First-principles data

| formula | space group | functional | lowest optical phonon at the zone centre (negative if imaginary) [cm⁻¹] |
|---|---|---|---|
| PSr | No. 71 | DFT-PBEsol | 116.3 |